First-principles data

| compound | symmetry | case | functional | remark | mean electron effective mass [electron masses] |
|---|---|---|---|---|---|
| monoclinic AlGaPSb | #6 | - | DFT (r2SCAN) | - | 0.17 |
| ZnCdHgO3 | C2/m | - | BEEF-vdW | doubtful: the gap is so narrow that the bands may be inverted | 0.23 |
| orthorhombic As₃CsRb | #69 | - | DFT (r2SCAN) | doubtful | 0.62 |
| Zn2C2P3N | Cc | - | DFT (r2SCAN) | - | 0.86 |
| tetragonal BaOSSr | #119 | - | r2SCAN+rVV10 | - | 0.47 |
| monoclinic Al₂CsKTe₄ | #5 | - | MGGAC | - | 0.72 |
| hexagonal Ba₂Br₃I₃Pb | #189 | - | DFT (PBEsol) | - | 0.67 |
| BaSrBi4O12 | C2/m | - | r2SCAN+rVV10 | - | 0.42 |
| rhombohedral Al₂MgSe₄ | #166 | free-standing 2D crystal, 1-layer-thick film | r2SCAN+D4 | - | 0.19 |
| Al₃GaIn₄S₆Se₂ | - | free-standing 2D crystal | PBEsol+D3 | - | 0.28 |
| trigonal At₃CsK₂ | #164 | - | DFT (LDA) | - | 0.27 |
| triclinic Re₂STe₃ | #2 | - | r2SCAN+D3(BJ) | - | 1.00 |